Q: What does PBEsol ΔSCF on r²SCAN+rVV10 geometries give for an N atom (in C4H12N2Si; bonded to 2 C and Si) of the adsorbed product of the step O-SiH(NMe2)2* + H → O-Si(NMe2)2* + H2 (earlier: SiH(NMe2)3 binds at O-H and loses NMe2 as HNMe2) on α-cristobalite SiO₂(101) with 4.9 Q³ silanols/nm² (surface concentration Γ = 0.61 nm⁻²) (remark: not checked against measurements; the product may have lower forms)?
A: The N 1s XPS chemical shift vs. gas-phase SiH[N(CH3)2]3 (N bonded to 2 C and Si) is 0.35 eV.